Simulation summary

DFT (PBEsol) predicts that the (100) surface plane of HfNi₂Si₂ (space group No. 139) (5.6 Å film) has a surface energy of 2.51 J/m2.
SOGGA predicts that the (100) surface plane of Sr₅Ca₂ (space group No. 15) (9.1 Å film) (remark: doubtful: it includes the strain energy of another functional's geometry) has a surface energy of 0.50 J/m2.
r²SCAN+D3(BJ) gives the neutral barium self-interstitial in BaLa₂O₄ (space group No. 63) (28-atom cell, from the pure elements) a formation energy of 5.13 eV.
HSE06 hybrid DFT predicts that the (010) surface plane of B₄NP₂As (space group No. 8) (4.6 Å film) has an ionization potential of 6.18 eV.